{"compound": "4H-silicon carbide", "system": "Ir interstitial (Irᵢ), 4H polytype, charge +2, spin 1/2, about Cs symmetry, nucleus: Si with 4 C at 1.86 to 1.88 Å, 4.03 Å from the atom with the most spin", "method": "PBEsol on HSE06 geometries", "remark": "this charge is never the stable one; sensitive to the k-mesh; the isotropic part lacks core polarization", "isotropic hyperfine interaction with the ²⁹Si nucleus [MHz]": -63.8, "anisotropic ²⁹Si hyperfine constant b (A∥ = a + 2b) [MHz]": -7.36}